Calculated properties

Formula, System, Functional, Intrinsic atomic orbital (IAO) charge on the Ge center [e], Charge of the departing Si atom in the intrinsic atomic orbital basis [e]
second intermediate of aqueous Ge-Si bond oxidation by H2SO5 in the SiGe cluster model GeH(OH)2-SiH3, "3 further explicit waters, etchant at 1 mol/L, its parts already together, multistep oxidation; at this point: with the bond broken and nothing in its place", ωB97M-V/SMD//B3LYP-D4, 0.54, 1.00